First-principles data

Within rVV10, Sc2In2C in No. 166 is found to have a density of states within about 0.2 eV of the Fermi level of 0.575 states/eV per atom.
Within SG4, Au5Cu4 in No. 139 is found to have a density of states within about 0.2 eV of the Fermi level of 0.269 states/eV per atom.
Within r²SCAN, Ti4CuZn in No. 123 is found to have a density of states within about 0.2 eV of the Fermi level of 0.736 states/eV per atom, a Drude plasma energy (mean over directions) of 3.037 eV, a Drude plasma energy (in the basal plane) of 3.206 eV, a Drude plasma energy (along c) of 2.667 eV, a resistivity times mean free path, ρλ (mean over directions) of 15.94 10⁻¹⁶ Ω m² and a resistivity times mean free path, ρλ (in the basal plane) of 14.26 10⁻¹⁶ Ω m².
TaWNb4 in No. 65 was studied in vdW-DF2, where its density of states within about 0.2 eV of the Fermi level equals 1.178 states/eV per atom.
Within HISS, Y4MoAl3 in No. 139 (same cell size and shape as Sc4MoAl3) is found to have a density of states within about 0.2 eV of the Fermi level of 0.315 states/eV per atom.
ZrTi2Ru3 in P4/mmm was studied in HSE, where its density of states within about 0.2 eV of the Fermi level equals 0.193 states/eV per atom, its shear modulus (Hill average) equals 117.6 GPa, its Young's modulus (Hill average) equals 300.6 GPa, its elastic constant C11 equals 452.8 GPa, its elastic constant C12 equals 104.2 GPa and its elastic constant C13 equals 116.0 GPa.
Within GGA-PBEsol, ReB2 in No. 166 ((10-10) plane strained biaxially by +1.6%) is found to have a density of states within about 0.2 eV of the Fermi level of 0.291 states/eV per atom, an energy relative to the unstrained cell of 9.766 meV/atom and a mean in-plane stress, positive in tension of 10.53 GPa.
Within MS1, HfMoGaC in No. 164 is found to have a density of states within about 0.2 eV of the Fermi level of 0.309 states/eV per atom.
Within AM05, Li5In4 in P-3m1 is found to have a density of states within about 0.2 eV of the Fermi level of 0.168 states/eV per atom.
SrRu2Ga3 in P6/mmm (on the lattice of CaRu2Ga3) was studied in r²SCAN (remark: doubtful: the average over energy may be far from the value at the Fermi level itself, and can even change the other way), where its density of states within about 0.2 eV of the Fermi level equals 0.720 states/eV per atom.
YLuAl6 in No. 187 was studied in LDA (remark: doubtful), where its density of states within about 0.2 eV of the Fermi level equals 0.334 states/eV per atom.
Nb8Cu in No. 139 was studied in r²SCAN, where its density of states within about 0.2 eV of the Fermi level equals 1.008 states/eV per atom.
Within HISS, B19 TiPd is found to have a density of states within about 0.2 eV of the Fermi level of 0.756 states/eV per atom and a mean Fermi velocity of 4.457 10⁵ m/s.
Within LAK, VNb2CN2 in No. 139 (same cell size and shape as TiNb2CN2) is found to have a density of states within about 0.2 eV of the Fermi level of 0.497 states/eV per atom.
Within optB88-vdW, ordered Hf0.5Ti0.5Sn in No. 123 is found to have a density of states within about 0.2 eV of the Fermi level of 0.544 states/eV per atom and a mean Fermi velocity of 4.345 10⁵ m/s.
V6GaSb in No. 200 was studied in WC, where its density of states within about 0.2 eV of the Fermi level equals 1.629 states/eV per atom.
Hg5STe4 in R3m was studied in r²SCAN+D4, where its density of states within about 0.2 eV of the Fermi level equals 0.053 states/eV per atom.
alpha-WB in No. 141 was studied in GGA-PBEsol, where its density of states within about 0.2 eV of the Fermi level equals 0.296 states/eV per atom.
Within LDA, TaSn in No. 139 is found to have a density of states within about 0.2 eV of the Fermi level of 0.748 states/eV per atom and a mean Fermi velocity of 3.985 10⁵ m/s.
Within HSE, Ta2Pb2CGe3 in Pmm2 is found to have a density of states within about 0.2 eV of the Fermi level of 0.328 states/eV per atom.
IrRu2 in No. 139 was studied in MS2, where its density of states within about 0.2 eV of the Fermi level equals 0.918 states/eV per atom and its mean Fermi velocity equals 6.019 10⁵ m/s.
La3CuGe3 in Imm2 (-3% biaxial strain in the (001) plane, other dimensions held) was studied in HISS, where its density of states within about 0.2 eV of the Fermi level equals 0.624 states/eV per atom, its energy relative to the unstrained cell equals 24.62 meV/atom and its mean in-plane stress, positive in tension equals -5.736 GPa.
Within GGA-PBEsol, Hf2ZnC in No. 194 is found to have a density of states within about 0.2 eV of the Fermi level of 0.620 states/eV per atom, a shear modulus (Hill average) of 70.62 GPa, a Young's modulus (Hill average) of 179.8 GPa, an elastic constant C11 of 274.4 GPa, an elastic constant C12 of 94.01 GPa and an elastic constant C13 of 62.58 GPa.
Within HSE, IrAgSn4 in No. 123 is found to have a density of states within about 0.2 eV of the Fermi level of 0.390 states/eV per atom.